Calculated properties

Task: estimate the r2SCAN result for Al₅GaP₃As₃ [Pm, #6].
Answer: length of lattice vector a 6.822 Å, lattice constant b 3.939 Å and c 9.646 Å

Q: What does HSE06 give for Pb substituting for Ge in ZrGeO4 [I41/a] (1 in 4)?
A: The length of lattice vector a is 4.955 Å, the c is 10.59 Å, the average distance from the dopant site to its 4 nearest neighbors is 2.020 Å and the ΔV/V (per-atom volumes) is 4.267 %.

Task: estimate the r2SCAN result for Ga substituting for Al (Ga_Al) (next to 4 P) in Al₄P₃As [Pmm2, #25] (sublattice concentration 1/16).
Answer: length of lattice vector a 3.907 Å, lattice constant b 7.816 Å, c 5.525 Å, average distance from the dopant site to its 4 nearest neighbors 2.380 Å and ΔV/V (per-atom volumes) -0.075 %

Task: estimate the r2SCAN result for In3AlP3As [Cm].
Answer: length of lattice vector a 8.273 Å, lattice constant b 8.258 Å and c 7.142 Å

Task: estimate the r2SCAN result for In2Al6SnSb7 [Imm2] (middle pair).
Answer: length of lattice vector a 8.842 Å, lattice constant b 8.729 Å, c 25.60 Å and closest separation of the Sn atom pair 6.046 Å

Q: What does r2SCAN give for Na substituting for Pt (Na_Pt) (site 1 of 2) in D024 Pt₃Ti [P6₃/mmc, #194] (with 8.33% sodium)?
A: The length of lattice vector a is 5.557 Å, the c is 9.104 Å, the average distance from the dopant site to its 12 nearest neighbors is 2.790 Å and the ΔV/V (per-atom volumes) is 0.676 %.

Task: estimate the r2SCAN result for V₂WNb₃C₆ [Pm, #6].
Answer: length of lattice vector a 5.361 Å, lattice constant b 3.086 Å and c 7.509 Å

Task: estimate the r2SCAN result for BiSb3 [R-3m].
Answer: length of lattice vector a 8.801 Å, c 11.84 Å, mass per unit volume 7.203 g/cm³, mean nearest-neighbor separation 2.937 Å and average distance d_avg from Bi to the 6 nearest atoms 3.239 Å

Task: estimate the HSE06 result for F substituting for O (site 2 of 2) in NaFeO2 [Pc] (1 in 16).
Answer: length of lattice vector a 5.800 Å, lattice constant b 7.076 Å, c 5.425 Å and ΔV/V (per-atom volumes) 2.023 %

Task: estimate the r2SCAN result for Zn₂HgMgTe₄ [P3m1, #156].
Answer: length of lattice vector a 4.450 Å and c 14.72 Å

Q: What does r2SCAN give for Ba substituting for Sr (Ba_Sr) (12-fold site) in Bi₂Sr₅O₂ [P4/mmm, #123] (sublattice concentration 1/20)?
A: The length of lattice vector a is 5.106 Å, the c is 10.10 Å, the average distance from the dopant site to its 2 nearest neighbors is 2.679 Å and the ΔV/V (per-atom volumes) is 1.019 %.

Q: What does r2SCAN give for Po substituting for Te in a sheet of Ti2TeSe6 (1 in 5)?
A: The length of lattice vector a is 3.702 Å, the lattice constant b is 19.58 Å, the out-of-plane distance between the outermost atoms is 3.197 Å, the average distance from the dopant site to its 6 nearest neighbors is 2.827 Å and the relative change in area per atom is 0.488 %.

Task: estimate the r2SCAN result for Ta substituting for Zn (Ta_Zn) in zinc tin antimonide [I4̄2d, #122] (sublattice concentration 1/8).
Answer: length of lattice vector a 6.345 Å, c 12.72 Å, average distance from the dopant site to its 4 nearest neighbors 2.702 Å and ΔV/V (per-atom volumes) 1.445 %

Task: estimate the r2SCAN result for Tl substituting for In (Tl_In) in InSrP [P3m1, #156] (sublattice concentration 1/9).
Answer: length of lattice vector a 4.197 Å, c 5.656 Å, average distance from the dopant site to its 3 nearest neighbors 2.815 Å and ΔV/V (per-atom volumes) 0.295 %

Q: What does r2SCAN give for As substituting for S in Ag2CdSnS2Se2 [Fmm2] (1 in 8)?
A: The length of lattice vector a is 8.239 Å, the lattice constant b is 8.363 Å, the c is 12.23 Å, the average distance from the dopant site to its 4 nearest neighbors is 2.568 Å and the ΔV/V (per-atom volumes) is 0.424 %.

Task: estimate the r²SCAN+D3(BJ) result for SnNbS₄ [C2/m, #12].
Answer: length of lattice vector a 13.11 Å, lattice constant b 3.533 Å, c 6.435 Å, mass per unit volume 4.328 g/cm³, mean nearest-neighbor separation 2.492 Å and β (conventional cell) 118.9 degrees

Task: estimate the r2SCAN result for Ba2CaYTe4 [P2/m].
Answer: length of lattice vector a 8.063 Å, lattice constant b 4.642 Å and c 8.235 Å

Measurements on GdVO4 (I41/amd) find a = 7.211, c = 6.35 Å (zircon type, X-ray diffraction) and a density of 5.47 g/cm³ (single crystal).
Q: What does PBEsol give for GdVO4 [I41/amd]?
A: The length of lattice vector a is 7.187 Å, the c is 6.293 Å, the mass per unit volume is 5.562 g/cm³, the mean nearest-neighbor separation is 1.811 Å and the minimum atomic pair distance r_min is 1.708 Å.

Q: What does r2SCAN give for shandite-type Sn₂Co₃Se₂?
A: The length of lattice vector a is 5.472 Å and the c is 14.01 Å.

Task: estimate the r2SCAN result for Al₄Ni [I4/mmm, #139].
Answer: length of lattice vector a 2.763 Å and c 18.78 Å

Q: What does r2SCAN give for Zn substituting for Cu (Zn_Cu) in SnCu₂Te₃ [Cm, #8] (sublattice concentration 1/10)?
A: The length of lattice vector a is 7.525 Å, the lattice constant b is 13.03 Å, the c is 4.397 Å, the average distance from the dopant site to its 4 nearest neighbors is 2.666 Å and the ΔV/V (per-atom volumes) is 1.507 %.

Q: What does r2SCAN give for Ag substituting for Zn (Ag_Zn) in ZnCu₂Au [Pmm2, #25] (sublattice concentration 1/8)?
A: The length of lattice vector a is 2.772 Å, the lattice constant b is 3.573 Å, the c is 5.530 Å, the average distance from the dopant site to its 12 nearest neighbors is 2.741 Å and the ΔV/V (per-atom volumes) is 0.971 %.

Task: estimate the HSE06 result for Sr2TeH2 [C2/m].
Answer: length of lattice vector a 4.163 Å, c 13.05 Å, mass per unit volume 4.479 g/cm³, mean nearest-neighbor separation 2.689 Å and average distance d_avg from Te to the 20 nearest atoms 3.782 Å

Task: estimate the r2SCAN result for Bi₃SbSe₃ [P2₁/m, #11].
Answer: length of lattice vector a 8.921 Å, lattice constant b 4.267 Å and c 12.15 Å